First-principles data

BaSi (space group Pnma) by HSE06 hybrid DFT => calculated bandgap energy 0.00 eV
Ag2MgZnAs2 (space group P-4m2) by GAM => calculated bandgap energy 0.00 eV
MgMn<sub>3</sub>SeTe<sub>3</sub> (space group No. 5) by HSE06 hybrid DFT => calculated bandgap energy 2.49 eV
orthorhombic KRb₃Cl₄F₄ (space group Amm2), [001]–[100] shear strain: +5.4% by HSE06 hybrid DFT => calculated bandgap energy 4.71 eV
KH<sub>2</sub>I (space group No. 11) by DD-r²SCANH => calculated bandgap energy 7.44 eV
WCo<sub>2</sub>Ga (space group No. 123) by AM05 => calculated bandgap energy 0.00 eV
CaPbSe<sub>2</sub> (space group No. 166) by HSE06 hybrid DFT => calculated bandgap energy 2.02 eV
MgAl2O4 spinel (space group Fd-3m), -1.2% uniaxial strain along [111] by RS-DDH => calculated bandgap energy 8.80 eV